Calculated properties

CsMnCrF6 [Imma] by derived from the RPA on the spins' coupling (on r2SCAN+U's orbitals) → lead of the best antiparallel order over parallel spins by the RPA 6 meV per magnetic atom
AuCd-type MoIr, j: 0.0, double counting: fixed, bands: r2scan, kelvin: 600 by r2SCAN+DMFT at 600 K with J = 0 eV and a fixed double counting, paramagnetic → paramagnet's gap by DMFT 0.0 eV, mass enhancement by DMFT 1.06, electronic heat capacity coefficient γ by DMFT, per formula unit 3.2 mJ/(mol K²), paramagnet's largest lasting local moment along one axis by DMFT 0.03 μB, largest instantaneous local moment along one axis by DMFT 1.62 μB; vs experimental value: MoIr (Pmma): band gap = 0 eV (a metal, no gap)
KAg2Te2 [P2_1/m, No. 11] by r2SCAN+rVV10 → calculated band gap 0.0 eV
AgMgGaSe3 [Cm, No. 8] by HSE06, with r2SCAN's spin-orbit correction → calculated band gap in the cell 1.30 eV
YFe2Al [P63/mmc] by r²SCAN → lead of the best altermagnetic order over the best other -29.7 meV per magnetic atom
monoclinic GaAlO3 [C2/m, No. 12] by r²SCAN → shear modulus 96 GPa, Young's modulus 246 GPa
Cs2Ni2CoSe4 [P-1] by HSE → formation energy -0.8 eV/atom
Pd2MnSn [Fm-3m], (331) surface by r²SCAN → surface energy 1.2 J/m2
La3FeO6 [Cmc2_1, No. 36] by HSE → calculated band gap 4.3 eV
CdAlBiTe [R3m, No. 160] by r2SCAN+rVV10 → formation energy -0.2 eV/atom
CaGeTe2 [P4/mmm, No. 123], nonmagnetic calculation by r2SCAN+rVV10 → volume 29 Å³/atom
UCu2As2 [P-3m1, No. 164] by r²SCAN → volume 19 Å³/atom